Calculated properties

an N-Ga3 dangling bond near the polar GaN/SiO2 interfaces (0.9 Å into the GaN from interface 2, the N face, (000-1), of GaN against SiO2, total charge 0, reaction: N-H + H′2 → N-H′ + HH′) was studied in r²SCAN + harmonic transition-state theory (remark: one path at one site in one model; only H's modes are counted; no tunnelling; not checked against measurements), where its kinetic isotope effect on the forward rate, hydrogen over deuterium (at 125 °C) equals 2.3, its kinetic isotope effect on the forward rate, hydrogen over deuterium (at 400 °C) equals 2.3, its kinetic isotope effect on the reverse rate, hydrogen over deuterium (at 125 °C) equals 2.3 and its kinetic isotope effect on the reverse rate, hydrogen over deuterium (at 400 °C) equals 2.3. Within r²SCAN + harmonic transition-state theory, an O vacancy close to an interface in the HfO2:Al/SiO2/Si(001) stack (0.8 Å into the amorphous SiO2 from interface 2, the first interface of SiO2 with HfO2, total charge 0, reaction: Si-Si + H2O → Si-OH + H-Si) (remark: one path at one site in one model; an end point may not be fully relaxed; only H's modes are counted, with one too many at the saddle; no tunnelling; not checked against measurements) is found to have a kinetic isotope effect on the forward rate, hydrogen over deuterium (at 125 °C) of 2.5, a kinetic isotope effect on the forward rate, hydrogen over deuterium (at 400 °C) of 1.6, a kinetic isotope effect on the reverse rate, hydrogen over deuterium (at 125 °C) of 1.3 and a kinetic isotope effect on the reverse rate, hydrogen over deuterium (at 400 °C) of 1.1. an O vacancy near the interface of SiO2 on Si0.75Ge0.25(001) strained to Si (0.9 Å into the Si0.75Ge0.25 from interface 1, total charge 0, reaction: Si-Si + HCl → Si-Cl + H-Si) was studied in r²SCAN + harmonic transition-state theory (remark: one path at one site in one model; an end point may not be fully relaxed; more than one step, with one saddle converged; only H's modes are counted; no tunnelling; not checked against measurements), where its kinetic isotope effect on the forward rate, hydrogen over deuterium (at 125 °C) equals 3.1, its kinetic isotope effect on the forward rate, hydrogen over deuterium (at 400 °C) equals 2.1, its kinetic isotope effect on the reverse rate, hydrogen over deuterium (at 125 °C) equals 2.6 and its kinetic isotope effect on the reverse rate, hydrogen over deuterium (at 400 °C) equals 1.9. Within r²SCAN + harmonic transition-state theory, trivalent Ge center back-bonded to two Ge atoms and one O atom near the Ge(001)/Al2O3 interface (0.9 Å into the Ge from interface 1, the upper (001) face of Ge against Al2O3, total charge -1, reaction: Ge-H + H in a bond of the channel → bare Ge + H2) (remark: one path at one site in one model; the reactants have a lower arrangement; only H's modes are counted; no tunnelling; not checked against measurements) is found to have a kinetic isotope effect on the forward rate, hydrogen over deuterium (at 125 °C) of 2.3 and a kinetic isotope effect on the forward rate, hydrogen over deuterium (at 400 °C) of 1.8. an O vacancy near the interface of m-HfO2(001) on a-SiO2 (2.2 Å into the amorphous SiO2 from interface 1, total charge 0, reaction: among the atoms of Si-Si + NH3, a step that breaks Si-Si and N-H and forms Hf-O, Hf-N, Hf-O, Si-O and Si-H) was studied in r²SCAN + harmonic transition-state theory (remark: one path at one site in one model; a more direct path may be much lower; only H's modes are counted; no tunnelling; not checked against measurements), where its kinetic isotope effect on the forward rate, hydrogen over deuterium (at 125 °C) equals 4.8, its kinetic isotope effect on the forward rate, hydrogen over deuterium (at 400 °C) equals 2.6, its kinetic isotope effect on the reverse rate, hydrogen over deuterium (at 125 °C) equals 2.4 and its kinetic isotope effect on the reverse rate, hydrogen over deuterium (at 400 °C) equals 1.8. a Si dangling bond (backed by two Si and one O) near the interface of SiO2 on Si(001) (1.2 Å into the Si from interface 1, total charge 0, reaction: Si-F + H2O → Si-OH + HF) was studied in r²SCAN + harmonic transition-state theory (remark: one path at one site in one model; only H's modes are counted; no tunnelling; not checked against measurements), where its kinetic isotope effect on the forward rate, hydrogen over deuterium (at 125 °C) equals 3.7, its kinetic isotope effect on the forward rate, hydrogen over deuterium (at 400 °C) equals 2.4, its kinetic isotope effect on the reverse rate, hydrogen over deuterium (at 125 °C) equals 2.7 and its kinetic isotope effect on the reverse rate, hydrogen over deuterium (at 400 °C) equals 2.0. an O dangling bond singly backed by Si near the interface of SiO2 on Si0.5Ge0.5(001) coherently strained to Si (5.3 Å into the amorphous SiO2 from interface 1, total charge 0, reaction: O-H + H′2 → O-H′ + HH′) was studied in r²SCAN + harmonic transition-state theory (remark: one path at one site in one model; the reactants have a lower arrangement; only H's modes are counted; no tunnelling; the same calculation in HSE06 missed its lab check), where its kinetic isotope effect on the forward rate, hydrogen over deuterium (at 125 °C) equals 3.2 and its kinetic isotope effect on the forward rate, hydrogen over deuterium (at 400 °C) equals 2.6. Within r²SCAN+rVV10 + harmonic transition-state theory, a regular O atom near the interface of amorphous Al2O3 on SnO(001) (6.0 Å into the amorphous Al2O3 from interface 1, total charge +1, reaction: O-H → H on another O, sought towards the channel's middle) (remark: one path at one site in one model; only H's modes are counted; no tunnelling; not checked against measurements) is found to have a kinetic isotope effect on the forward rate, hydrogen over deuterium (at 125 °C) of 3.5 and a kinetic isotope effect on the forward rate, hydrogen over deuterium (at 400 °C) of 2.3.